Computed values

At the PBEsol level, the (11-20) surface of Ga3PAsSb in P3m1 (6.1 Å film) shows an IP of 5.0 eV. According to revPBE, a Ga-for-Ge substitution (Ga_Ge) in orthorhombic ordered Hf0.5Ti0.5Si0.5Ge0.5 in Pmmm (with 25% gallium) has a density of states N(E) averaged over approximately E_F ± 0.4 eV of 0.603 states/eV per atom.